| crystal | space group | system | method | remark | result |
|---|---|---|---|---|---|
| Sn2SiGe3 | P3m1, trigonal | - | r2SCAN | - | volume 26 Å³ per atom |
| RbPS3 | Immm | - | revPBE0 | - | calculated band gap 3.8 eV |
| copper bismuth chromium oxide (CuBi2CrO6) | C2/m, monoclinic | - | r2SCAN | - | volume 12 Å³ per atom |
| MgZn4SSe4 | R3m, rhombohedral | - | r2SCAN | - | hole mass (harmonic mean over directions) 0.347 m_e |
| ordered In0.4Al0.6As | I-4m2, tetragonal | - | HSE06 | - | volume 25 Å³ per atom |
| intermetallic CoPdNi2 | P4/mmm, tetragonal | - | HSE06 | doubtful: it relaxed to a cell whose proportions differ from the given one's by over 8% | elastic constant C13 93.98 GPa; elastic constant C33 198.2 GPa; elastic constant C44 69.11 GPa; largest spin moment on one atom 2.527 μB; Poisson's ratio (Hill average) 0.329; longitudinal speed of sound in a polycrystal 4.935 km/s |
| ordered Sn0.5Ge0.5 | Pmna, orthorhombic | uniaxial [010] strain of +1% | r2SCAN | - | lattice constant a 4.309 Å; lattice constant b 8.806 Å; lattice constant c 6.081 Å; density 5.507 g/cm³; mean distance to the nearest neighbour 2.577 Å; shortest distance from Sn to its first shell of neighbours 2.663 Å |
| Ag2MnSbS4 | I-42m, tetragonal | - | MACE-MPA-0 (machine-learned potential) | doubtful: the cell is unstable against strain in DFT | elastic constant C11 59.09 GPa; elastic constant C12 50.22 GPa; elastic constant C13 44.41 GPa; elastic constant C33 46.82 GPa; elastic constant C44 7.35 GPa |
| ZnGeO3 | Pmma, orthorhombic | - | r2SCAN0 | - | calculated smallest direct gap 3.967 eV |
| RbHgBiBr3Cl3 | P1 | - | r2SCAN0 | - | calculated band gap 4.7 eV |
| KClF6 | R-3, rhombohedral | uniaxial [11-20] strain of +1.5% | r2SCAN+D3(BJ) | - | volume 14 Å³ per atom |
| Ga4PAsSb2 | Pmm2, orthorhombic | - | MS1 | doubtful: the gap is so narrow that the bands may be inverted | mean electron effective mass 0.03 electron masses |
| InGa6P4Sb3 | Cm, monoclinic | - | r2SCAN | without LO-TO splitting | highest zone-center phonon frequency 358 cm⁻¹ |
| InAsS | P2_1/m, monoclinic | uniaxial [100] strain of +1.6% | LDA | - | energy relative to the unstrained cell 1.076 meV/atom; uniaxial stress, positive in tension 1.091 GPa |
| intermetallic Ti2PdZn | I4/mmm, tetragonal | - | PBEsol | - | volume 15 Å³ per atom |
| CdTa3B8 | P6/mmm | - | r2SCAN | doubtful: it relaxed to a cell whose proportions differ from the given one's by over 8% | formation energy -0.4 eV per atom |
| calcium copper platinum silicide (CaCuPtSi2) | I-4m2, tetragonal | - | HSE06 | - | bulk modulus 114 GPa |
| intermetallic TaMoCo6 | P4/mmm, tetragonal | - | HSE06 | doubtful: it includes the strain energy of another functional's geometry | formation energy 0.4 eV per atom |
| intermetallic Mn2Fe4Al3Sn3 | Imm2, orthorhombic | - | MACE-MPA-0 (machine-learned potential) | - | shear modulus (Hill average) 44.77 GPa; Young's modulus (Hill average) 116.1 GPa; highest zone-centre vibration of the computed cell 273.4 cm⁻¹; energy of mixing from MnFe2Sn3 and MnFe2Al3 in the Cmmm structure 33.92 meV/atom; Poisson's ratio (Hill average) 0.296; longitudinal speed of sound in a polycrystal 4.945 km/s |
| Sr2AgZn | Fm-3m | - | LDA | - | volume 27 Å³ per atom |
| intermetallic CuAgZn2 | Fm-3m, cubic | - | PET-OMAD-S (machine-learned potential) | without LO-TO splitting | highest zone-center phonon frequency 182 cm⁻¹ |
| AuCuSc2Te4 | I-42m | - | HSE06 | - | calculated band gap 1.7 eV |
| indium gallium zinc oxide (InGaZnO4) | R3m, rhombohedral | uniaxial [0001] strain of -2% | PBEsol | doubtful | lattice thermal conductivity along the c axis at 300 K 16.17 W/(m K) |
| calcium magnesium nitride (Ca2MgN2) | C2/m, monoclinic | +1% biaxial strain parallel to (001) | PBEsol | without LO-TO splitting | highest zone-center phonon frequency 557 cm⁻¹ |